{"compound": "CdZn3Se4 (cadmium zinc selenide)", "space_group": "P-43m", "method": "r2SCAN+rVV10", "mass density [g/cm^3]": 5.44, "decomposition energy ΔE_d (compound minus competing phases) [meV atom⁻¹]": 14, "cohesion energy [eV/atom]": 2.94}
{"compound": "Ta3VSb12O32", "space_group": "P1", "method": "HSEsol", "mass density [g/cm^3]": 6.95, "decomposition energy ΔE_d (compound minus competing phases) [meV atom⁻¹]": 30}
{"compound": "MnAl35ON35", "space_group": "P3m1", "method": "r2SCAN meta-GGA", "mass density [g/cm^3]": 3.32, "decomposition energy ΔE_d (compound minus competing phases) [meV atom⁻¹]": 18, "cohesion energy [eV/atom]": 5.79}
{"compound": "KSrIrTaO6", "space_group": "F-43m", "method": "r2SCAN meta-GGA", "mass density [g/cm^3]": 7.95, "decomposition energy ΔE_d (compound minus competing phases) [meV atom⁻¹]": 28, "cohesion energy [eV/atom]": 5.86, "DOS at the Fermi level [per eV per atom]": 0.29}
{"compound": "4Hc-TaSe2", "method": "r2SCAN+rVV10", "mass density [g/cm^3]": 8.41, "lab value": "TaSe2 (α): density = 8.6 g/cm³"}
{"compound": "CuPt3Sn4Te4 (copper platinum tin telluride)", "space_group": "P1", "method": "rev-vdW-DF2", "mass density [g/cm^3]": 9.61, "decomposition energy ΔE_d (compound minus competing phases) [meV atom⁻¹]": 49, "DOS at the Fermi level [per eV per atom]": 0.32}
{"compound": "CsNb4Si4Sb4", "space_group": "Cmmm", "method": "r2SCAN+rVV10", "mass density [g/cm^3]": 5.69, "decomposition energy ΔE_d (compound minus competing phases) [meV atom⁻¹]": 130, "cohesion energy [eV/atom]": 4.90, "DOS at the Fermi level [per eV per atom]": 0.45}
{"compound": "KSc(CO3)2", "space_group": "R-3", "method": "r2SCAN meta-GGA", "mass density [g/cm^3]": 2.65, "decomposition energy ΔE_d (compound minus competing phases) [meV atom⁻¹]": -98, "cohesion energy [eV/atom]": 5.98}
{"compound": "Cs3Ga2AlTe6 (cesium gallium aluminum telluride)", "space_group": "C2/c", "method": "r2SCAN+rVV10", "mass density [g/cm^3]": 4.63, "decomposition energy ΔE_d (compound minus competing phases) [meV atom⁻¹]": 21, "cohesion energy [eV/atom]": 3.17}
{"compound": "CeGeO4", "space_group": "I4_1/amd", "method": "r2SCAN meta-GGA", "mass density [g/cm^3]": 5.64, "cohesion energy [eV/atom]": 5.93}
{"compound": "HgWSe2 (mercury tungsten selenide)", "space_group": "P-6m2", "method": "r2SCAN+rVV10", "mass density [g/cm^3]": 9.99, "decomposition energy ΔE_d (compound minus competing phases) [meV atom⁻¹]": 25, "cohesion energy [eV/atom]": 4.07}
{"compound": "RuPt", "space_group": "R-3m", "method": "OFR2", "mass density [g/cm^3]": 17.28, "DOS at the Fermi level [per eV per atom]": 1.45}
{"compound": "Ag7Nb8O24 (silver niobium oxide)", "space_group": "Pm", "method": "r2SCAN meta-GGA", "mass density [g/cm^3]": 6.47, "decomposition energy ΔE_d (compound minus competing phases) [meV atom⁻¹]": 23, "cohesion energy [eV/atom]": 5.70, "DOS at the Fermi level [per eV per atom]": 0.11}
{"compound": "Al2Ge5O13", "space_group": "P2/m", "method": "r2SCAN+rVV10", "mass density [g/cm^3]": 5.52, "decomposition energy ΔE_d (compound minus competing phases) [meV atom⁻¹]": 11, "cohesion energy [eV/atom]": 5.50}
{"compound": "Ca4Bi6O13 (calcium bismuth oxide)", "space_group": "Amm2", "method": "r2SCAN meta-GGA", "mass density [g/cm^3]": 7.19, "decomposition energy ΔE_d (compound minus competing phases) [meV atom⁻¹]": 4, "cohesion energy [eV/atom]": 4.55}
{"compound": "CuIrO2 (copper iridium oxide)", "space_group": "P6_3/mmc", "method": "r2SCAN+U", "mass density [g/cm^3]": 9.74, "decomposition energy ΔE_d (compound minus competing phases) [meV atom⁻¹]": 157}
{"compound": "BaAg23CdNi7F48", "space_group": "P-1", "method": "r2SCAN+U", "mass density [g/cm^3]": 6.10, "decomposition energy ΔE_d (compound minus competing phases) [meV atom⁻¹]": 31}
{"compound": "Ti3Ta18Nb3Hg5Cd", "space_group": "Cm", "method": "r2SCAN meta-GGA", "mass density [g/cm^3]": 14.31, "decomposition energy ΔE_d (compound minus competing phases) [meV atom⁻¹]": 52, "cohesion energy [eV/atom]": 5.98, "DOS at the Fermi level [per eV per atom]": 1.02}
{"compound": "InSiO2(AsO4)", "space_group": "C2", "method": "r2SCAN meta-GGA", "mass density [g/cm^3]": 4.42, "decomposition energy ΔE_d (compound minus competing phases) [meV atom⁻¹]": 57, "cohesion energy [eV/atom]": 5.01}
{"compound": "Ca3Mg3Te2O12", "space_group": "Ia-3d", "method": "r2SCAN+rVV10", "mass density [g/cm^3]": 4.28, "decomposition energy ΔE_d (compound minus competing phases) [meV atom⁻¹]": 22, "cohesion energy [eV/atom]": 5.11}
{"compound": "BiCoO3 (bismuth cobalt oxide)", "space_group": "R3c", "method": "r2SCAN meta-GGA", "mass density [g/cm^3]": 9.40, "cohesion energy [eV/atom]": 4.32}
{"compound": "TiWBC", "space_group": "Cmcm", "method": "r2SCAN meta-GGA", "mass density [g/cm^3]": 10.17, "decomposition energy ΔE_d (compound minus competing phases) [meV atom⁻¹]": 8, "cohesion energy [eV/atom]": 7.33, "DOS at the Fermi level [per eV per atom]": 0.29}
{"compound": "In7Te10 (indium telluride)", "space_group": "R32", "method": "r2SCAN+rVV10", "mass density [g/cm^3]": 5.59, "decomposition energy ΔE_d (compound minus competing phases) [meV atom⁻¹]": -2, "cohesion energy [eV/atom]": 2.99}
{"compound": "Fe19As10 (iron arsenide)", "space_group": "P4", "method": "r2SCAN meta-GGA", "mass density [g/cm^3]": 7.33, "decomposition energy ΔE_d (compound minus competing phases) [meV atom⁻¹]": 41, "cohesion energy [eV/atom]": 4.08, "DOS at the Fermi level [per eV per atom]": 0.52}
{"compound": "LaBO3", "space_group": "R-3c", "method": "r2SCAN meta-GGA", "mass density [g/cm^3]": 4.69, "decomposition energy ΔE_d (compound minus competing phases) [meV atom⁻¹]": 67, "cohesion energy [eV/atom]": 7.00, "lab value": "LaBO3 (high-temperature monoclinic, P21/m): density = 5.06 g/cm³ (directly measured density)"}
{"compound": "Ni-Pd-Zn compound NiPd5Zn2", "space_group": "Pmmm", "method": "r2SCAN meta-GGA", "mass density [g/cm^3]": 10.73, "decomposition energy ΔE_d (compound minus competing phases) [meV atom⁻¹]": 47, "cohesion energy [eV/atom]": 3.83, "DOS at the Fermi level [per eV per atom]": 0.55}
{"compound": "RaHfS3 (radium hafnium sulfide)", "space_group": "Pnma", "method": "r2SCAN+rVV10", "mass density [g/cm^3]": 6.65, "decomposition energy ΔE_d (compound minus competing phases) [meV atom⁻¹]": -13, "cohesion energy [eV/atom]": 5.65}
{"compound": "WPF5", "space_group": "P-1", "method": "r2SCAN meta-GGA", "mass density [g/cm^3]": 4.24, "decomposition energy ΔE_d (compound minus competing phases) [meV atom⁻¹]": 201, "cohesion energy [eV/atom]": 4.50}
{"compound": "CsAg2VSe3S", "space_group": "Ama2", "method": "r2SCAN meta-GGA", "mass density [g/cm^3]": 4.64, "decomposition energy ΔE_d (compound minus competing phases) [meV atom⁻¹]": 2, "cohesion energy [eV/atom]": 3.47}
{"compound": "Ni2ScTe4", "space_group": "P-3m1", "method": "r2SCAN+rVV10", "mass density [g/cm^3]": 7.26, "decomposition energy ΔE_d (compound minus competing phases) [meV atom⁻¹]": 138, "cohesion energy [eV/atom]": 3.93, "DOS at the Fermi level [per eV per atom]": 0.47}
{"compound": "GeSe2", "space_group": "P4_2/nmc", "method": "r2SCAN+rVV10", "mass density [g/cm^3]": 4.89, "decomposition energy ΔE_d (compound minus competing phases) [meV atom⁻¹]": 27, "cohesion energy [eV/atom]": 3.43, "lab value": "GeSe2 (amorphous): density = 4.22 g/cm³; GeSe2 (phase not stated): cohesive energy = 3.14 eV per atom (heats of formation)"}
{"compound": "Ta2PdSe6 (tantalum palladium selenide)", "space_group": "Cc", "method": "r2SCAN+rVV10", "mass density [g/cm^3]": 7.55, "decomposition energy ΔE_d (compound minus competing phases) [meV atom⁻¹]": 15, "cohesion energy [eV/atom]": 4.92, "DOS at the Fermi level [per eV per atom]": 0.12}